amorphous SiO$_2$ film surface with an areal OH density of 4.1/nm², reaction [C6H5O3P]H* + HfCl4 → [C6H5O3P]HfCl3* + HCl at a full inhibitor layer of phenylphosphonic acid (bound by PhPO3H2 + OH* → PC6H6O3* + H2O; 3.4 per nm²), less one molecule per cell,, in-plane cell area 1.45 nm² by HSE06-D3(BJ)//r2SCAN+rVV10 (remark: not checked against measurements; from a constrained structure, not a true saddle; one patch of a glass that a learned potential made; the constraint may raise the top; the products lie above the transition state; the slab has a lower form) -> apparent barrier (transition state vs. separated reactants) -1.60 eV
bare amorphous HfO$_2$ substrate, reaction [C6H5N]H* + Hf(NMe2)4 → [C6H5N]Hf(NMe2)3* + HNMe2 (Hf(NMe2)4 = tetrakis(dimethylamido)hafnium) at a full inhibitor layer of aniline (bound by aniline → C6H6N* + H*; 1.7 per nm²), less one molecule per cell,, supercell area 1.19 nm², p$_{gas}$ = 10 Pa by transition-state theory on HSE06-D3(BJ)//r2SCAN+rVV10 (remark: not checked against measurements; one patch of a glass that a learned potential made; the reference layer relaxed to a lower form; with estimated vibrations) -> common logarithm of the net per-site reaction rate in s⁻¹ at 150 °C, competition from other reactions ignored -3.3, common logarithm of the net per-site reaction rate in s⁻¹ at 250 °C, competition from other reactions ignored -0.1, common logarithm of the net per-site reaction rate in s⁻¹ at 350 °C, competition from other reactions ignored 2.0
Ru(0001), with a quarter layer of O in hcp hollows (2×2), HfCl4 adsorbed on a full inhibitor layer of (dimethylamino)trimethylsilane (bound by SiMe3(NMe2) → SiC3H9* + C2H6N*; 1.1 per nm²), 1.76 nm² cell by r2SCAN+rVV10 (remark: not checked against measurements; the inhibitors move aside, over an unknown barrier) -> molecular E$_{ads}$, negative for exothermic adsorption -2.28 eV
bare TiN(100), reaction SiH3(NSi2H6) → SiH3* + NSi2H6* at a full inhibitor layer of butanethiol (bound by BuSH → C4H9S* + ½ H2; 5.6 per nm²), 1.78 nm² cell, gas at 10 Pa by transition-state theory on optB88-vdW//r2SCAN+rVV10 (remark: not checked against measurements; from a constrained structure, not a true saddle; the inhibitors move aside, over an unknown barrier; the reference layer relaxed to a lower form; with estimated vibrations) -> log10 k$_{fwd}$ (k$_{fwd}$ in s⁻¹, adsorbed reactant) at 250 °C -39.9
clean W(110) surface, MoF6 adsorbed on a full inhibitor layer of aniline (bound by aniline → C6H6N* + ½ H2; 2.7 per nm²), in-plane cell area 1.48 nm² by r2SCAN+rVV10 (remark: not checked against measurements) -> molecular E$_{ads}$, negative for exothermic adsorption -2.54 eV